Simulation summary

[HSE06 on r2SCAN geometries] amorphous InGaZnO4 (a-InGaZnO4), H atom (neighbours Zn at 1.79 Å (which has 4 O), In at 1.97 Å (4 O); nearest O at 2.63 and 2.71 Å) at interstitial H (charge -1; as H on metal; nearest metals Zn at 1.8 Å, In at 2.0 Å, Ga at 2.8 Å, Ga at 3.1 Å and In at 3.2 Å) (remark: such values missed their lab check, which had only other elements; a learned potential made the glass; usually not the lowest form at this charge): C_Q(²H) = 0.056 MHz, η (EFG) = 0.12